Simulation summary

crystal; case; method; remark; result
zinc-blende GaP; nearest-neighbor O_P–N_P pair, charge -1, atom: O with 3 Ga at 1.93 to 2.02 Å, part of the defect; r2SCAN ΔSCF; "such values missed their lab check; one k-point can split like atoms by about 0.3 eV"; "O 1s core-level shift with respect to O_P in the +1 charge state -1.08 eV; initial-state contribution to the O 1s core-level shift relative to substitutional O on the P site in charge state +1 -1.23 eV; final-state component of the O 1s CLS (vs. O_P with q = +1) 0.15 eV"
hydroxylated wz-ZnO(0001) (5.6 μ-OH nm⁻²); "C atom (bonded to 3 H and N; one of 4 alike) of intact adsorbed SiMe2(NMe2)2, coverage = 0.92/nm2"; r2SCAN ΔSCF on r2SCAN+rVV10 geometries; "its lab check passed, but had no case like this; the slab has an unscreened polarization field; the slab's own field lowers the top's lines by roughly 0.2 eV against the substrate's; a bond of the surface opens"; C 1s binding energy (referenced to the vacuum level of the adsorbate-free surface, calibrated to one measured line) 288.98 eV
B1 MgO; N_O center, net spin moment: 1 μB for charge +2, 2 μB for charge +1; DD-r2SCAN; "one charge is never the lowest (negative U); such values missed their lab check"; E(q = +1, Req of q = +2) − E(q = +1, Req of q = +1) 6.08 eV
V_O defect in amorphous In-Ti oxide, In/Ti = 5/1; site-averaged, Fermi level at the conduction band minimum (n-type limit), ½O2 reference; HSE06; "a learned potential made the glass; not checked against measurements; single trapped electrons weren't searched, and may be lower in hybrids; some of its traps are shallow in r2SCAN, and may ionise in a larger cell"; defect formation energy, q = 0 3.41 eV